First-principles data

With r²SCAN, we obtain for the (110) surface of tetragonal Ni4Co5 (I4/mmm) (CoNi2 termination above 3 Co) a surface formation energy of 2.47 J/m^2.

With r2SCAN+rVV10, we obtain for the (010) surface of monoclinic C4H14CdCl4N2 (P2_1/c) (Cl termination above H) a surface formation energy of 0.23 J/m^2.

Calculations on the (20-1) surface of monoclinic La2OC2N4 (C2/c) (La termination above N) with r²SCAN yield a surface formation energy of 0.73 J/m^2.

With r²SCAN, we obtain for the (101) surface of triclinic Ti2O9P2 (P-1) (O termination above O, P, 2 O, OP and 2 O) a surface formation energy of 0.64 J/m^2.